FrGdS2 [R-3m] by r2SCAN+rVV10 => electron density of states mass 0.99 m_e, effective density of conduction states at 300 K 2.5e+19 per cm³, distance to the next conduction band of its spin 0.32 eV, hole mass 1.4 m_e, hole density of states mass 2.9 m_e, effective density of valence states at 300 K 1.3e+20 per cm³
monoclinic Ca2MgPoO6 [#14] by r2SCAN => electron density of states mass 0.75 m_e, effective density of conduction states at 300 K 1.6e+19 per cm³, distance to the next conduction band 0.61 eV, hole mass 6.1 m_e, hole density of states mass 8.2 m_e, effective density of valence states at 300 K 5.9e+20 per cm³